First-principles data

SOGGA gives Co4Ni5 (I4/mmm) (remark: doubtful: it includes the strain energy of another functional's geometry) a formation energy of 0.00 eV atom⁻¹.

DFT-r2SCAN predicts that Au4O4Si (P42/n, no. 86) (remark: doubtful: two programs disagree under PBEsol) has a formation energy of -0.87 eV atom⁻¹.

DFT-r2SCAN gives the Sr-Pd-Ga-Sn compound Sr3Pd3GaSn2 (Amm2, no. 38) a formation energy of -0.71 eV atom⁻¹.

TM gives Zr2WCrMo2 (C2/m) a formation energy of -0.07 eV atom⁻¹.